Q: What does r2SCAN+rVV10 give for 1T-Gd2CCl2 (space group P-3m1) (remark: the magnetic order is undecided)?
A: The net magnetic moment is 0.00 μB/atom.

Q: What does r2SCAN+rVV10 give for GdMn₃V₄O₁₂ (gadolinium manganese vanadium oxide) (space group Im3̄, #204) (remark: the magnetic order is undecided)?
A: The largest atomic moment is 6.88 μB, the magnetisation is 0.75 T and the lead of parallel spins over the best other order is -2 meV per magnetic atom.

Q: What does r2SCAN+rVV10 give for CuSn₁₅Te₁₆ (copper tin telluride) (space group R3m, #160)?
A: The volume is 31.5 Å³/atom.

Task: estimate the r2SCAN+rVV10 result for CsPrZnTe₃ (cesium praseodymium zinc telluride) (space group Cmcm, #63).
Answer: density 5.31 g/cm³ and energy above competing phases -2 meV/atom
Measurements on it find a density of 5.379 g/cm³ (orthorhombic, 153 K, calculated from X-ray cell).

Q: What does HSE06 give for Tl₂HgBr₈ (thallium mercury bromide) (space group C2/m, #12)?
A: The computed least direct gap is 1.88 eV and the computed band gap with spin-orbit coupling is 1.76 eV.

Task: estimate the r2SCAN+U result for K₃NaFe₂O₈ (potassium sodium iron oxide) (space group P3̄m1, #164).
Answer: computed band gap 2.06 eV

Q: What does r2SCAN+rVV10 give for the Sr-Cu-Zn compound Sr₃Cu₄Zn₄ (space group Immm, #71)?
A: The elongation of the equilibrium shape is 1.01, the flatness of the equilibrium shape is 1.054, the mean surface energy of the equilibrium shape is 0.93 J/m², the formation energy of a 5 nm particle is 0.034 eV per atom and the sphericity of the equilibrium shape is 0.95.

Q: What does HSE06+MBD-FI (on r2SCAN+rVV10's structures, with its gain from restacking) give for TiS₂ (titanium sulfide) (space group R3̄m, #166) (scheme: MBD-FI, parts: layers)?
A: The exfoliation energy in HSE06+MBD-FI is 18.9 meV/Å².

Q: What does r²SCAN give for Al (space group P6₃/mmc, #194)?
A: The formation energy is 0.20 eV/atom.

Q: What does r²SCAN give for CaPt5As (space group R-3)?
A: The density is 14.90 g/cm³, the energy above competing phases is 24 meV/atom, the cohesive energy is 5.35 eV/atom and the states at Fermi level is 0.55 per eV per atom.

Task: estimate the r2SCAN, of the electrons alone, at long wavelengths result for Sr2PbO4-type Cd₂O₄Sn.
Answer: birefringence 0.018 and refractive index 2.174

Task: estimate the r2SCAN+U+rVV10 result for ilmenite-type O₃SnTi (space group R3̄, #148).
Answer: formation energy -2.55 eV/atom